{"compound": "fcc Al Σ3(112)[1-10] symmetrical tilt grain boundary with Ni solute", "system": "most compressed Al substitutional site, solute coverage 1/0.78 nm⁻²", "method": "r2SCAN meta-GGA", "remark": "this method missed its lab check; may depend on the cell's size", "energy change on moving the solute from a substitutional site in bulk Al to the segregation site [eV]": -0.41}